Calculated properties

* Zr2VSi2(100) surface (space group P4/mbm, #127), 13.3 Å film: SOGGA work function 3.72 eV
* Ni4Cu3Al(100) surface (space group I4/mmm, #139), 5.4 Å film: HSE06 hybrid DFT work function 4.76 eV
* Ba2IrPdIn4(110) surface (space group Amm2, #38), 9.8 Å film: HSE06 hybrid DFT work function 3.23 eV
* MoMn2B4(100) surface (space group Immm, #71), 4.5 Å film: DFT-LDA work function 5.22 eV
* Nb2CuSi2 (space group Immm), (010) surface, 12.9 Å film: HSE03 work function 4.43 eV
* IrRh4, film with its surfaces parallel to the (110) planes, about 8 Å thick ({210} on the underlying cubic axes), with Cu for the outermost Rh: r2SCAN meta-GGA work function 4.66 eV
* KAgF3(100) surface (space group Pnma, #62), 9.2 Å film: DFT (PBEsol) work function 6.16 eV
* MgPt5Ag2 (space group I4/mmm), (100) surface, 3.9 Å film: HSE06 hybrid DFT work function 4.84 eV
* Ag2Al(001) surface (space group C2/c, #15), 6.9 Å film: DFT (PBEsol) work function 4.70 eV
* V3Ru2Fe2(0001) surface (space group R-3m, #166), 17.7 Å film: MVS (remark: doubtful) work function 4.22 eV
* hR6-CaSi2(11-20) surface, 7.7 Å film: DFT (PBEsol) work function 3.57 eV
* Ta2Pd(110) surface (space group Fmmm, #69), 13.8 Å film: MS0 work function 4.21 eV
* AuCu4(110) surface (space group I4/mmm, #139), 5.8 Å film: DFT-LDA work function 5.23 eV
* LaRh2P2(100) surface (space group I4/mmm, #139), 6.2 Å film: HSE06 hybrid DFT work function 4.07 eV
* Hf2CSe(11-20) surface (space group R3m, #160), 6.8 Å film: DFT (PBEsol) work function 3.81 eV
* FeIr2(100) surface (space group C2/m, #12), 4.7 Å film: HSE06 hybrid DFT (remark: not the ground state; doubtful) work function 5.03 eV
* LaCrS3(010) surface (space group Pnma, #62), 7.5 Å film: DFT (PBEsol) work function 4.94 eV
* Sr2Pd3 (space group Cmce), (110) surface, 9.7 Å film: DFT (PBEsol) work function 3.23 eV
* Sr2O5I (space group C2), (100) surface, 13.6 Å film: MS0 (remark: doubtful: the cells may differ in a second way, such as a distortion that only some of them made, so their differences needn't come from the stated change) work function 3.49 eV
* LaPdZnGe2 (space group I-4m2), (100) surface, 4.2 Å film: MS-PBEl (remark: doubtful) work function 3.93 eV
* La9Ga4(101) surface (space group I4/m, #87), 14.0 Å film: r2SCAN meta-GGA work function 2.73 eV
* Nb2Au3(110) surface (space group I4/mmm, #139), 8.1 Å film: DFT (PBEsol) work function 4.56 eV
* La6SbBi5(010) surface (space group C2/m, #12), 6.9 Å film: DFT (PBEsol) work function 3.52 eV
* BaNiGe, film with its surfaces parallel to the (001) planes, about 8 Å thick (on the ordered crystal's own axes), with Ga for the outermost Ge: r2SCAN meta-GGA work function 3.96 eV